We ran hybrid DFT (HSE06) on a (110)-oriented surface of monoclinic Ni₃Ca₂O₈ in C2/m (film thickness 15.0 Å) and found that its computed VBM–CBM gap is 2.05 eV.

When monoclinic CdLiRbS₂ in C2/m is calculated with HISS, the computed VBM–CBM gap is 3.37 eV.

We ran DFT-PBEsol on orthorhombic magnesium tetraboride in Pnma and found that its computed VBM–CBM gap is 0.33 eV.

We ran hybrid DFT (HSE06) on cubic Sn₄Ir₄Ti₄LiNa₃ in P4̄3m and found that its computed VBM–CBM gap is 1.78 eV.

We ran MS1 on cubic AlPd₃ in Pm3̄m and found that its computed VBM–CBM gap is 0.00 eV.

We ran hybrid DFT (HSE06) on orthorhombic Ba₄Se₃Te in Pmmm and found that its computed VBM–CBM gap is 2.60 eV.

We ran hybrid DFT (HSE06) on monoclinic BiLaCs₂Se₄ in P2/m and found that its computed VBM–CBM gap is 2.30 eV.

We ran hybrid DFT (HSE06) on trigonal Al₄N₂PAs in P3m1 and found that its computed VBM–CBM gap is 0.00 eV.

We ran DFT (r2SCAN) on orthorhombic Al₅Ru₄Ge in Cmmm and found that its computed VBM–CBM gap is 0.00 eV.

When triclinic Al₄Cu₄TeSe₃S₄ in P1 is calculated with HSE12, the computed VBM–CBM gap is 2.76 eV.

We ran hybrid DFT (HSE06) on rhombohedral ScRbTe₂ in R3̄m and found that its computed VBM–CBM gap is 1.64 eV.

We ran hybrid DFT (HSE06) on a (101)-oriented surface of tetragonal ZnTi₅Sb₂ in I4/mcm (film thickness 11.4 Å) and found that its computed VBM–CBM gap is 0.00 eV.

We ran LDA (VWN) on monoclinic HgCdTe₂ in P2₁/c and found that its computed VBM–CBM gap is 0.52 eV.

We ran DFT (r2SCAN) on a (100)-oriented surface of tetragonal AlIn₂Sc₅ in I4/mmm (film thickness 8.9 Å) and found that its computed VBM–CBM gap is 0.00 eV.

We ran optB88-vdW on a (100)-oriented surface of orthorhombic Al₂GaPdLa in Imm2 (film thickness 8.6 Å) and found that its computed VBM–CBM gap is 0.00 eV.

We ran hybrid DFT (HSE06) on orthorhombic In₂Ag₄Au₅ in Pbam and found that its computed VBM–CBM gap is 0.00 eV.